Computed values

HSE06 + SOC predicts that electrons in ordered CaSe0.5S0.5 (P4/nmm) has a (S²σ/τ)_max at T = 300 K of 10 ×10¹⁰ W/(m K² s), a (S²σ/τ)_max at T = 600 K of 29 ×10¹⁰ W/(m K² s) and a (S²σ/τ)_max at T = 900 K of 52 ×10¹⁰ W/(m K² s).

HSE06 + SOC gives AgCd2GaO4 (I-42m) a thermopower S (undoped, T = 600 K) of -731 μV K⁻¹ and a thermopower S (undoped, T = 900 K) of -486 μV K⁻¹.

r²SCAN gives CdUO4 (Cmmm) an rms atomic displacement of cadmium per Cartesian direction at 0 K of 0.037 angstrom, an rms atomic displacement of uranium per Cartesian direction at 0 K of 0.027 angstrom and an rms atomic displacement of oxygen per Cartesian direction at 0 K of 0.062 angstrom.

r2SCAN+U gives Ca2CoNbO6 (P21/c) (T/K = 600) an intragrain lattice thermal conductivity along a for a grain size of 100 nm of 3.5 W/m·K, a κ_L ∥ b (within one 100 nm grain) of 3.3 W/m·K and a κ_L ∥ c (within one 100 nm grain) of 3.4 W/m·K.

r2SCAN+rVV10 predicts that YAlC (Cmcm) has a calculated band gap of 0.00 eV.

HSE06 + SOC gives electrons in W2NiB2 (Immm) a S at carrier concentration 1e+18 cm⁻³ and T = 600 K of 0 μV K⁻¹, a S at carrier concentration 1e+19 cm⁻³ and T = 600 K of -1 μV K⁻¹, a S at carrier concentration 1e+20 cm⁻³ and T = 600 K of -11 μV K⁻¹ and a S at carrier concentration 1e+21 cm⁻³ and T = 600 K of -61 μV K⁻¹.

r2SCAN+rVV10 and r2SCAN gives AgAl5Se8 (P-42m) a max. thickness-shear k² of 0.9 %, a thin-film piezo coefficient e31f (max.) of 0.18 C/m² and a maximum harvesting FOM (e_31,f)²/(ε_0ε_r) of 0.46 GPa.

r²SCAN predicts that Sr2VO4Cl (Pbcm) has an E_f of -3.12 eV atom⁻¹.

HSE06 + SOC predicts that In2Te3 (I41md) has a thermopower S (undoped, T = 900 K) of -103 μV K⁻¹.

r2SCAN + SOC gives Zr2Be17 (R-3m) (remark: The undoped crystal's own electrons and holes change the coefficient by 10 μV/K or more up to 10²¹ per cm³ at 300 K, up to 10²¹ at 600 K and up to 10²¹ at 900 K, and the second set's often at heavier doping and lower temperature too. Those values hang on the overlap, and on giving electrons and holes the same relaxation time) a σ/τ (undoped, 300 K) of 330 ×10¹⁸ per Ω m s, a σ/τ (undoped, 600 K) of 330 ×10¹⁸ per Ω m s and a σ/τ (undoped, 900 K) of 340 ×10¹⁸ per Ω m s.

r2SCAN + SOC predicts that Cu2CdSnSe3S (Cm) (remark: The undoped crystal's own electrons and holes change the coefficient by 10 μV/K or more up to 10¹⁹ per cm³ at 300 K, up to 10²⁰ at 600 K and up to 10²⁰ at 900 K, and the second set's often at heavier doping and lower temperature too. Those values, of which some even have their sign reversed, hang on the gap, and on giving electrons and holes the same relaxation time. r2SCAN usually makes a gap too narrow. HSE06 gives these bands a gap of 0.71 eV) has an intrinsic electrical conductivity in the most conductive direction divided by the relaxation time at 300 K of 0.36 ×10¹⁸ per Ω m s, an intrinsic electrical conductivity in the most conductive direction divided by the relaxation time at 600 K of 1.4 ×10¹⁸ per Ω m s, an intrinsic electrical conductivity in the most conductive direction divided by the relaxation time at 900 K of 3.0 ×10¹⁸ per Ω m s, an intrinsic conductivity per relaxation time σ/τ at 300 K along the second most conductive axis of 0.30 ×10¹⁸ per Ω m s, an intrinsic conductivity per relaxation time σ/τ at 600 K along the second most conductive axis of 1.2 ×10¹⁸ per Ω m s and an intrinsic conductivity per relaxation time σ/τ at 900 K along the second most conductive axis of 2.6 ×10¹⁸ per Ω m s.

r2SCAN+rVV10 gives ordered Cd0.5Zn0.5Te0.5Se0.5 (R3m) an rms atomic displacement of cadmium per Cartesian direction at 298 K of 0.141 angstrom, an rms atomic displacement of zinc per Cartesian direction at 298 K of 0.130 angstrom, an rms atomic displacement of tellurium per Cartesian direction at 298 K of 0.113 angstrom and an rms atomic displacement of selenium per Cartesian direction at 298 K of 0.121 angstrom.